Computed values

| compound | symmetry | method | formation energy [eV per atom] |
|---|---|---|---|
| trigonal Cd2SnS3 | #164 | DFT (r2SCAN) | -0.63 |